DFT results

Ca₄LaBiTa₂O₁₂ (112) in P1 by DFT-r2SCAN -> surface energy per unit area 1.17 J/m^2
ZnGa₂ZrN₄ (102) in I4̄2m by DFT-r2SCAN -> surface energy per unit area 1.73 J/m^2
CsRbMgHg₂Te₄ (010) in Ima2 by r2SCAN+rVV10 -> surface energy per unit area 0.22 J/m^2
Ca₅MgZn₈O₂N₈ (0001) in P6₃mc by DFT-r2SCAN -> surface energy per unit area 0.62 J/m^2
MoTc₄Si₃ (321) in I4/mcm by DFT-r2SCAN -> surface energy per unit area 2.47 J/m^2
Ge₅P₆ (401) in C2/m by DFT-r2SCAN (remark: may be polar) -> surface energy per unit area 0.25 J/m^2
Au₂InAlTe₄ (110) in I4̄ by DFT-r2SCAN -> surface energy per unit area 0.20 J/m^2
BaCa4Ge2N6 in C2/m, (11-1) surface by DFT-r2SCAN -> surface energy per unit area 0.95 J/m^2
K3C4S in P3m1, (0001) surface by r2SCAN+rVV10 -> surface energy per unit area 0.16 J/m^2
Sc₂Ge₂O₇ (201) in P4₃2₁2 by r2SCAN+rVV10 -> surface energy per unit area 1.50 J/m^2
MgAl₂Ti₃O₁₀ (010) in Amm2 by DFT-r2SCAN -> surface energy per unit area 1.14 J/m^2
Ca5Sm2Rh in C2/m, (201) surface by DFT-PBEsol -> surface energy per unit area 0.54 J/m^2
Ba3Tb4O9 in R32, (01-12) surface, another cut by DFT-r2SCAN (remark: perhaps lowered by a distortion) -> surface energy per unit area 0.89 J/m^2
Pb₂FeOsO₆ (010) in Imma by DFT-r2SCAN -> surface energy per unit area 0.46 J/m^2
Pr₂BC₂ (110) in C2/m by DFT-r2SCAN -> surface energy per unit area 0.97 J/m^2
Li₃InSn₂ (110) in Cmcm by r2SCAN+rVV10 -> surface energy per unit area 0.55 J/m^2